First-principles data

crystal & space group & theory & result \\
\hline
C2H5N3OS & P21/c & r2SCAN+rVV10 & modulus of the sulfur nuclear quadrupole coupling e²Qq/h 37.5 MHz; position of the highest-frequency peak in the sulfur NQR spectrum 19.3 MHz \\
CaMn2Al10 & Cmcm & r2SCAN meta-GGA & modulus of the manganese nuclear quadrupole coupling e²Qq/h 9.51 MHz; position of the highest-frequency peak in the manganese NQR spectrum 2.60 MHz \\